DFT results

We ran r2SCAN on Mg2CdZnO4 in I-42m and found that its n_o is 1.928 and its refractive index for light polarized along the c axis is 1.902.
When AgNO3 (Pbca) is measured, the refractive index is 1.744 (293 K). We ran r2SCAN on AgNO3 in No. 160 and found that its n_o is 1.919 and its refractive index for light polarized along the c axis is 1.588.
When Y2P4O13 in No. 20 is calculated with r2SCAN, the n (E ∥ a) is 1.593, the refractive index for light polarized along the b axis is 1.621 and the refractive index for light polarized along the c axis is 1.645.
We ran r2SCAN on ZnSiAsP in No. 24 and found that its n (E ∥ a) is 3.182, its refractive index for light polarized along the b axis is 3.180 and its refractive index for light polarized along the c axis is 3.209.